DFT results

## monoclinic LiHf4Te8 (C2/m, No. 12)
r2SCAN+rVV10 results
bulk modulus: 32 GPa